Computed values

crystal & symmetry & theory & result \\
\hline
CaThB4C4 & P4/m & DFT-r2SCAN & lowest principal value of ρe-ph at 300 K from the r2SCAN functional 38.73 μΩ cm; ρ_max/ρ_min over crystal directions in r2SCAN 1.36; phonon contribution to the resistivity at 77 K (Ziman formula, r2SCAN meta-GGA) 3.02 μΩ cm; r2SCAN relative temperature coefficient of the electron-phonon resistivity, d(ln ρ)/dT, at 300 K 0.454 % per K; r2SCAN Drude scattering time τ at 300 K 8.2 fs; Drude plasma frequency calculated with r2SCAN 3.75 eV \\
ScNbB4 & Pmmm & DFT-r2SCAN & lowest principal value of ρe-ph at 300 K from the r2SCAN functional 8.67 μΩ cm \\
cubic TlSc3N & Pm-3m & DFT-r2SCAN & lowest principal value of ρe-ph at 300 K from the r2SCAN functional 22.22 μΩ cm; ρ_max/ρ_min over crystal directions in r2SCAN 1; phonon contribution to the resistivity at 77 K (Ziman formula, r2SCAN meta-GGA) 1.74 μΩ cm; r2SCAN relative temperature coefficient of the electron-phonon resistivity, d(ln ρ)/dT, at 300 K 0.42 % per K; electron mean free time in the Drude model at 300 K 25.6 fs; Drude plasma frequency calculated with r2SCAN 2.93 eV \\
hexagonal BeThSi & P-6m2 & DFT-r2SCAN & lowest principal value of ρe-ph at 300 K from the r2SCAN functional 11.66 μΩ cm; ρ_max/ρ_min over crystal directions in r2SCAN 1.37; phonon contribution to the resistivity at 77 K (Ziman formula, r2SCAN meta-GGA) 1.51 μΩ cm; r2SCAN relative temperature coefficient of the electron-phonon resistivity, d(ln ρ)/dT, at 300 K 0.41 % per K; electron mean free time in the Drude model at 300 K 42.1 fs; Drude plasma frequency calculated with r2SCAN 3.01 eV \\